GaO (gallium monoxide) (Imm2) | r2SCAN | calculated minimum direct band gap 2.10 eV